formula & symmetry & functional & calculated band gap E$_g$ [eV] & experiment \\
\hline
BeGeP2 & P-4m2 & hybrid DFT (HSE06) & 1.04 & - \\
MgTe (magnesium telluride) & R$\bar{3}$m & r²SCAN+rVV10 & 1.59 & MgTe (zincblende, F-43m): band gap 3.4 eV (direct, low temperature) \\
spinel trizirconium tetranitride & - & DFT (r2SCAN) & 0.97 & Zr3N4 (phase not stated): band gap 2.2 eV (approximate value) \\
RaNiO3 & P63/mmc & r²SCAN+U & 1.86 & - \\